* amorphous InGaZnO4, In atom (bonded to 4 O at 2.02 to 2.18 Å), defect-free, quenched sample 4: HSE06 on r2SCAN geometries (remark: such values missed their lab check, which had only other elements; a learned potential made the glass) ¹¹⁵In nuclear quadrupole coupling constant (C_Q) -158 MHz
* amorphous SiO₂ surface carrying 4.1 × 10¹⁴ OH/cm², band of the O-H stretch of hydrogen-bonded OH bonded to Si (the 2nd highest in wavenumber of 3 such; one mode per cell) at the reacting site before the step O-H* + HfCl4 → O-HfCl3* + HCl, cell area 1.5 nm²: DFT-PBEsol (remark: not checked against measurements; one small patch, and a learned potential made the glass; rough, from few k-points) absolute IR intensity A per cell (E ∥ surface, both directions summed) 480 km/mol